Simulation summary

Task: estimate the rev-vdW-DF2 result for Nb_Mo + H adatom pair in a suspended 2H-MoS2 monolayer (remark: the same atoms are lower as another defect; not checked against measurements).
Answer: pair binding energy (neutral defects, > 0 is attractive) 1.51 eV